When the (11-20) surface of BeCd2ZnS4 [R3m] (7.7 Å film) is calculated with GGA-PBEsol, the valence band maximum below the vacuum level is 6.11 eV.
We ran r²SCAN on Nb substituting for Zr (4-fold site) in tetragonal Zr₃Ge₂ [P4/mbm] (1 in every 18 substituted) and found that its energy of substitution is 0.43 eV.
We ran BEEF-vdW on a neutral missing Re atom in a sheet of ReOF₂ (32-site supercell, all Δμ = 0 relative to the elemental phases) (remark: doubtful: it includes the strain energy of another functional's geometry) and found that its formation energy is 2.76 eV.
We ran rVV10 on a neutral missing Pd atom in monoclinic Ta₂PdSe₆ [C2/m] (45-site supercell, all Δμ = 0 relative to the elemental phases) and found that its formation energy is 1.86 eV.
When Al substituting for Si (next to 9 Si, 4 Ti and 1 W) in orthorhombic Ti₃WSi₈ [C222] (1 in every 16 substituted) is calculated with GGA-PBEsol, the energy of substitution is 0.28 eV.
We ran r²SCAN on tetragonal CoPtNi₂ (100) [I4̄m2] (slab thickness = 9.0 Å) and found that its mean nearest-neighbor separation is 2.510 angstrom, its distance between the top and bottom atomic planes of the slab is 7.268 angstrom and its closest atom–atom distance is 2.473 angstrom.
We ran M06-HF on tetragonal ordered Cd₀.₅Hg₀.₅S [I4̄2d] and found that its theoretical max. energy gap near E_F is 5.695 eV and its theoretical energy of the lowest unoccupied state relative to the highest occupied state is 5.695 eV.
When monoclinic HfNbCrN₃ [C2/m] is calculated with GGA-PBEsol (remark: not the ground state), the atomic volume is 10.3 A^3/atom.
We ran rev-vdW-DF2 on hexagonal V₄InC₂As (112̄0) [P6̄m2] (slab thickness = 7.6 Å) and found that its work function φ is 4.27 eV.
We ran MACE-MPA-0 (machine-learned potential) on orthorhombic Zr₂VN₃ [Immm] and found that its atomic volume is 11.3 A^3/atom.
We ran HSE on Y substituting for La (13-fold site) in tetragonal La₃Zn₂ [I4/mmm] (1 in every 15 substituted) (remark: doubtful: it includes the strain energy of another functional's geometry) and found that its energy of substitution is -0.07 eV.
When a neutral missing Ta atom (site 2 of 7) in orthorhombic ordered Ta₀.₈₁₂₅Nb₀.₁₈₇₅ [Amm2] (supercell size: 32 atoms) is calculated with N12 (remark: doubtful), the near-Fermi-level density of states (DOS, window half-width ≈ 0.4 eV) is 1.247 states/eV per atom.
When a (001) slab of tetragonal NaReO₄ (sodium perrhenate) [I4₁/a] (slab thickness = 8.7 Å) is calculated with HSE06@PBE, the theoretical E_g^dir is 5.230 eV.
We ran r²SCAN on rhombohedral Sc₄HfN₄ (101̄1) [R3̄m] (slab thickness = 8.2 Å) and found that its surface energy per unit area is 2.37 J/m2.
When Cd substituting for Al (4-fold site) in hexagonal Ba₅InAl₅ [P6̄m2] (1 in every 15 substituted) is calculated with MACE-MPA-0 (machine-learned potential), the energy of substitution is 0.12 eV.
When monoclinic SrCa₅O₆ (010) [C2/m] (slab thickness = 5.1 Å) is calculated with r2SCAN+D3(BJ)-ATM (remark: doubtful: it includes the strain energy of another functional's geometry), the surface energy per unit area is 2.06 J/m2.
When rhombohedral Sc₄RhAu₂Ag [R3̄m] is calculated with r²SCAN, the atomic volume is 18.8 A^3/atom.
When tetragonal MnCo₅Zn₂ [I4/mmm] is calculated with GGA-PBEsol, the B_0 is 191 GPa.
When a neutral missing Zn atom (site 1 of 4) in monoclinic ordered Cd₀.₂Zn₀.₈S₀.₄Te₀.₆ [Cm] (30-site supercell, all Δμ = 0 relative to the elemental phases) is calculated with vdW-DF-cx (remark: doubtful: it includes the strain energy of another functional's geometry), the formation energy is 2.42 eV.
When the (110) surface of Fe3Ge [Fm-3m] (6.0 Å film) is calculated with PBEsol+DMFT, the long-time d-shell moment in the paramagnet (maximum over sites) is 2.359 μB and the largest instantaneous d-electron local moment is 2.625 μB.
When trigonal ordered Ba₀.₅Ca₀.₅PtGa (112̄0) [P3̄m1] (slab thickness = 6.6 Å) is calculated with vdW-DF (remark: doubtful), the work function φ is 2.68 eV.
When Mg substituting for Ag (5-fold site) in triclinic Ag₂Cr₂O₇ (silver dichromate) [P1̄] (1 in every 8 substituted) is calculated with GGA-PBEsol, the energy of substitution is -4.39 eV.
We ran MACE-MPA-0 (machine-learned potential) on Gd substituting for Nb in L10 NbIr (1 in every 16 substituted) and found that its energy of substitution is 0.77 eV.
When cubic LaScGa₂ (110) [Fm3̄m] (slab thickness = 12.5 Å) is calculated with HISS, the theoretical energy band gap is 0.00 eV.